First-principles data

GaAg$_{3}$SrSe$_{4}$ (P$\bar{4}$2m, tetragonal) | DFT-r2SCAN | net magnetic moment μ 0.0 μ_B/atom
TaYF$_{8}$ (P2$_{1}$/c, monoclinic) | r2SCAN+rVV10 | net magnetic moment μ 0.0 μ_B/atom
Cs10Pt3Ge4 (I-42m) | DFT-r2SCAN | net magnetic moment μ 0.0 μ_B/atom
Ga$_{2}$CuPN$_{4}$ (I$\bar{4}$2m, tetragonal) | DFT-r2SCAN | net magnetic moment μ 0.0 μ_B/atom
Tc7SiO24 (Pm-3m) | DFT-r2SCAN | net magnetic moment μ 0.0 μ_B/atom
ZrGa$_{2}$NiN$_{4}$ (R$\bar{3}$m, rhombohedral) | DFT-r2SCAN | net magnetic moment μ 0.0 μ_B/atom
Hf$_{2}$NiO$_{6}$ (P$\bar{1}$, triclinic) | r2SCAN+U | net magnetic moment μ 0.0 μ_B/atom
AsS$_{2}$ (P2$_{1}$, monoclinic) | r2SCAN+rVV10 | net magnetic moment μ 0.0 μ_B/atom